Simulation summary

crystal  system  theory  remark  thermodynamic threshold energy at 0 K [eV]
gas-phase electron–SeO₂F collision process yielding the SeOF⁺ fragment ion, a neutral O atom and 2 free electrons  -  B2GP-PLYP-D3(BJ)//ωB97X-D3(BJ)  not checked against measurements  12.17
the gas-phase ion-pair formation e⁻ + HfFCl → HfCl⁺ + F⁻ + e⁻  -  r²SCAN-D4//ωB97X-D3(BJ)  not checked against measurements  10.53
the gas-phase ion-pair formation e⁻ + BH(NHMe)2 → B(NHMe)2⁺ + H⁻ + e⁻  -  PBE0-D3(BJ)//ωB97X-D3(BJ)  not checked against measurements  9.25
gas-phase dissociative ionization e⁻ + Ti(OEt) → Ti⁺ + OEt + 2 e⁻  -  r²SCAN-D4//ωB97X-D3(BJ)  not checked against measurements; a ground state's spin is unsure; a structure keeps a stray imaginary mode  10.62
gas-phase ion-pair formation e⁻ + iPrCpH → C5H5⁻ (SMILES [C]1=CC=CC1) + iPr⁺ + e⁻  parent molecule: 1-isopropylcyclopentadiene  ωB97M-V//ωB97X-D3(BJ)  not checked against measurements  10.44
SnCl(OH) + Cl⁻ channel of DEA to gaseous SnCl₂(OH)  -  CCSD(T)//ωB97X-D3(BJ)  not checked against measurements  -1.83
gas-phase dissociative ionization e⁻ + AuMe2(PMe3) → AuMe2 + PMe3⁺ + 2 e⁻  -  B2GP-PLYP-D3(BJ)//ωB97X-D3(BJ)  not checked against measurements  8.90
SnH₂(OH) + H⁻ channel of DEA to gaseous SnH₃(OH)  -  B2GP-PLYP-D3(BJ)//ωB97X-D3(BJ)  not checked against measurements  2.56
gas-phase dissociative ionization e⁻ + Hf(NMe2)3 → Hf(NMe2)2 + NMe2⁺ + 2 e⁻  -  B2GP-PLYP-D3(BJ)//ωB97X-D3(BJ)  not checked against measurements; a ground state's spin is unsure; the ion is taken intact, though it has a lower isomer  12.60
gas-phase dissociative ionization e⁻ + SiH2Me2 → SiHMe2⁺ + H + 2 e⁻  -  PBE0-D3(BJ)//ωB97X-D3(BJ)  not checked against measurements  10.53
the gas-phase dissociative electron attachment e⁻ + Hf(MeCp)Me(OMe) → Hf(MeCp)Me⁻ + OCH3  -  PBE0-D3(BJ)//ωB97X-D3(BJ)  not checked against measurements  4.73
dissociative electron attachment to gas-phase LaCl yielding Cl⁻ and La  -  PBE0-D3(BJ)//ωB97X-D3(BJ)  not checked against measurements; includes a large, rough spin-orbit shift; a ground state's spin is unsure; an atom's spin-orbit lowering may be too small  1.56